First-principles data

We ran a thermal average over PBEsol's bands (fitted to HSE06's) on InGeO3 (C2/m, no. 12) (carriers: electrons) and found that its HSE06 conductivity effective mass of electrons is 0.468 m₀. We ran a thermal average over PBEsol's bands (fitted to HSE06's) on NaScTe2 (R-3m, no. 166) and found that its HSE06 conductivity effective mass of electrons is 0.591 m₀.